Simulation summary

Task: estimate the MACE-MPA-0 (machine-learned potential) result for LaAsO4 [I41/amd].
Answer: second-order elastic constant C44 39.57 GPa, isotropic Poisson ratio (VRH) 0.354, polycrystalline longitudinal sound velocity 5.619 km s⁻¹, transverse wave speed c_T in a polycrystalline solid 2.671 km s⁻¹ and Θ_D (elastic) 359.5 K

Task: estimate the PET-MAD-S 1.6 (machine-learned potential) result for Sn7Ge3Si2 [P3m1].
Answer: second-order elastic constant C44 22.19 GPa, isotropic Poisson ratio (VRH) 0.284 and calculated Vickers hardness (empirical relation) 3.763 GPa

Q: What does PBE give for ordered Mo0.5W0.5Si2 [P4/nmm]?
A: The second-order elastic constant C44 is 195.7 GPa.

Task: estimate the PBEsol result for In2GaP2Sb [P3m1] (remark: doubtful).
Answer: second-order elastic constant C44 23.45 GPa, isotropic Poisson ratio (VRH) 0.353 and calculated Vickers hardness (empirical relation) 2.860 GPa

Q: What does PET-OMat-S (machine-learned potential) give for Mn3Fe4 [R-3m]?
A: The second-order elastic constant C44 is 67.28 GPa and the isotropic Poisson ratio (VRH) is 0.329.

Task: estimate the MACE-MPA-0 (machine-learned potential) result for FeCoSi4 [R-3m].
Answer: second-order elastic constant C44 42.10 GPa, isotropic Poisson ratio (VRH) 0.384, polycrystalline longitudinal sound velocity 6.705 km s⁻¹, transverse wave speed c_T in a polycrystalline solid 2.908 km s⁻¹ and Θ_D (elastic) 415.9 K

Q: What does PET-MAD-S 1.6 (machine-learned potential) give for InGaS3 [R32]?
A: The second-order elastic constant C44 is 18.48 GPa.

Q: What does PBE give for ScGaN2 [P4/mmm]?
A: The second-order elastic constant C44 is 147.2 GPa.

Task: estimate the PET-MAD-S 1.6+D3(BJ) (machine-learned potential) result for RbLaF4 [R-3m].
Answer: second-order elastic constant C44 22.91 GPa

Q: What does MEAM (force field) give for FePd [P6_3/mmc]?
A: The second-order elastic constant C44 is 28.09 GPa, the isotropic Poisson ratio (VRH) is 0.381, the polycrystalline longitudinal sound velocity is 4.819 km s⁻¹, the transverse wave speed c_T in a polycrystalline solid is 2.115 km s⁻¹ and the Θ_D (elastic) is 297.5 K.

Q: What does PET-OMat-S (machine-learned potential) give for L10 NiPd [P4/mmm]?
A: The second-order elastic constant C44 is 102.6 GPa, the isotropic Poisson ratio (VRH) is 0.334, the polycrystalline longitudinal sound velocity is 5.024 km s⁻¹, the transverse wave speed c_T in a polycrystalline solid is 2.511 km s⁻¹ and the Θ_D (elastic) is 355.1 K.

Task: estimate the PET-OMAD-S (machine-learned potential) result for ordered Cd0.6Hg0.2Zn0.2Te [R3m].
Answer: second-order elastic constant C44 12.64 GPa